Simulation summary

(001)-oriented BeP$_2$ surface (P2$_1$/c), 10.3-Å-thick slab / PBEsol+D3(BJ) / computed band-gap energy: 0.4 eV
Ca$_3$YIn$_{12}$ (P4/mmm), neutral Ca self-interstitial ($\mathrm{Ca_{i}}$), 32-atom supercell / r²SCAN / average DOS within approximately ±0.4 eV of the Fermi level: 0.428 states/eV per atom